amorphous In-Ga-Zn-O (In:Ga:Zn = 4:1:1), In atom (bonded to 4 O at 2.04 to 2.13 Å), non-defective cell, melt-quench realization 1
functional: r2SCAN with semicore states
remark: such values missed their lab check, which had only other elements; a learned potential made the glass
¹¹⁵In quadrupolar coupling constant C_Q: -285 MHz

the reaction Al(CH3CH(CH2)CH3)3Cl* + TiCl3* → Al(CH3CH(CH2)CH3)2Cl* + Ti(CH3CH(CH2)CH3)Cl3* on Al-terminated γ-TiAl(110)
functional: RPBE//rev-vdW-DF2
remark: may include the slab's own magnetism
transition-state energy relative to the separately adsorbed reactants: 0.81 eV

transition state for diffusion of H into the Si-terminated tetragonal WSi2(112) surface, 1.2 H/nm², most stable subsurface site at depth ≤ 2.15 Å ↔ most stable site at depth 2.15–4.3 Å
functional: rev-vdW-DF2
ν$_⊥$(H) (lower of two modes perpendicular to the path, fixed host): 959 cm⁻¹
frozen-host vibration frequency of the hydrogen atom for the harder of its two modes transverse to the path: 1734 cm⁻¹

amorphous SiC:H dielectric whose H atomic fraction is 42% (represented by Si$_{40}$C$_{44}$H$_{60}$), one HCl molecule, lowest-energy interstitial site of one cell, centre 2.93 Å from the nearest pristine host atom, shortest nonbonded contact H···H 1.77 Å, static configuration
functional: r2SCAN+rVV10
remark: the glass is a bond-switching model; for the intact gas, which may also react with the glass
total Bader charge of the molecule: -0.02 e
internuclear distance of the molecule's bond: 1.297 angstrom
greatest distance moved by any atom of the glass: 0.05 angstrom
E$_{strain}$ (glass): 0.01 eV

gas-phase dissociative electron attachment e⁻ + Si(NMe2)2(NEtMe) → Si(NMe2)(NEtMe) + NMe2⁻
functional: PBE0-D3(BJ)//ωB97X-D3(BJ)
remark: not checked against measurements
thermochemical onset at 0 K: 1.62 eV

an O vacancy in amorphous InGaZnO4, mean over 7 sites with 2 Ga + 1 Zn around the O site, Fermi level at the conduction band minimum, against ½O2
functional: HSE06
remark: a learned potential made the glass; not checked against measurements
formation energy in charge state +2: 3.06 eV

an isolated pair of neutral Tc and Ag atoms, lowest electronic state found
functional: scalar-relativistic r2SCAN
E$_{HOMO}$ at R = 1.4 Å: -3.75 eV
E$_{HOMO}$ at R = 1.5 Å: -4.19 eV
E$_{HOMO}$ at R = 1.6 Å: -4.15 eV
E$_{HOMO}$ at R = 1.8 Å: -3.30 eV
E$_{HOMO}$ at R = 2 Å: -3.28 eV
E$_{HOMO}$ at R = 2.2 Å: -3.29 eV

gas-phase reaction WO2F2 → WO2F + F
functional: a collision-limit estimate on CCSD(T)//PBE0-D3(BJ) with Lindemann falloff
remark: not checked against measurements
log k upper limit (base 10, k in s⁻¹) at 300 °C and 100 Pa N$_2$: -35.6

Ti(HN(CH3)2)CpN adsorbed on N/Ti-terminated TiN(100)
functional: rev-vdW-DF2
length of the longest C-C bond within the adsorbed species: 1.44 angstrom

a-Si$_3$N$_4$ slab terminated by NH$_2$ (4.3 nm⁻²) and NH (4.3 nm⁻²), (cyclopentadienyl)tris(dimethylamido)hafnium adsorbed on a full inhibitor layer of butylamine (bound by BuNH2 → C4H11N*; 1.7 per nm²), cell footprint 1.16 nm²
functional: r2SCAN+rVV10
remark: one patch of a glass that a learned potential made; the slab has a lower form
closest C···H contact, C of the molecule to H of the surface: 2.47 angstrom
h(Hf) of the precursor above the uppermost heavy atom of the unperturbed layer: 1.0 angstrom
q$_{Bader}$ of the adsorbed molecule: -0.01 e

amorphous In-Ga-Zn-O (In:Ga:Zn = 1:3:2), O atom (bonded to 2 In, 1 Ga and 1 Zn; 3.35 Å from the defect) at interstitial H (charge -1; as a hydroxyl; nearest metals Zn at 2.6 Å, Ga at 2.6 Å, Ga at 2.7 Å, In at 3.3 Å and In at 3.3 Å)
functional: HSE06 on r2SCAN geometries
remark: such values missed their lab check; a learned potential made the glass; metals trap two of the electrons, and in HSE06 such forms are almost never as stable as charge +1
¹⁷O NMR quadrupolar coupling parameter C_Q: 4.26 MHz

5-layer stack of WSe2 in AbA BcB CaC AbA CaC stacking, anion positions in capital letters, lowest atomic plane first
functional: LDA
remark: not checked against measurements
a (fixed at the monolayer value): 3.252 angstrom
ΔV (top vacuum − bottom vacuum): -131.5 mV
out-of-plane 2D polarization (positive upward): -1.164 pC/m